Calculated properties

compound & space group & method & bare plasma frequency ω$_{pl}$ [eV] & √⟨v_F²⟩ [×10⁵ m/s] & resistivity–mean free path product (ρλ) [×10⁻¹⁶ Ω m²] & lowest Drude plasma frequency [eV] & largest principal value of ω$_p$ [eV] & ρ × λ (best axis) [×10⁻¹⁶ Ω m²] \\
\hline
Sn$_4$SbTe$_5$ & I4/m, tetragonal & r2SCAN+rVV10 & 3.89 & 6.32 & 22.9 & 3.85 & 3.91 & 21.1 \\
Ni$_5$Pr & P6/mmm, hexagonal & r²SCAN & 4.18 & 3.56 & 11.4 & 3.93 & 4.63 & 9.09 \\
SnGa$_3$Au$_4$Sr$_2$ & P$\bar{4}$m2, tetragonal & r²SCAN & 4.90 & 7.23 & 15.5 & 2.97 & 5.63 & 11.5 \\
LaAu4In3 & R-3m & r²SCAN & 5.26 & 7.71 & 14.6 & 3.68 & 5.90 & 12.2 \\